{"compound": "Al1 Pt8 Zn2", "space_group": "C2/m, no. 12", "method": "r²SCAN", "⟨q_Bader⟩(Pt) [e]": -0.45, "⟨q_Bader⟩(Zn) [e]": 0.72, "⟨q_Bader⟩(Al) [e]": 2.18}
{"compound": "Ir1 La3 O7", "space_group": "Cmcm, no. 63", "method": "r²SCAN", "⟨q_Bader⟩(La) [e]": 2.15, "⟨q_Bader⟩(Ir) [e]": 2.01, "⟨q_Bader⟩(O) [e]": -1.21}